{"formula": "Li4OI2(001) surface", "sg": "I4/mmm", "xc": "r²SCAN+rVV10", "ionization potential [eV]": 6.26}
{"formula": "ordered CdTe0.25S0.75(11-20) surface", "sg": "R3m", "xc": "r2SCAN meta-GGA", "ionization potential [eV]": 5.67}
{"formula": "CuCrO4 (copper(II) chromate)", "sg": "Cmcm", "case": "(010) surface", "xc": "r²SCAN+U+rVV10", "ionization potential [eV]": 8.46}
{"formula": "AgIn3As2Te2(001) surface", "sg": "P-4m2", "xc": "r2SCAN meta-GGA", "ionization potential [eV]": 5.51}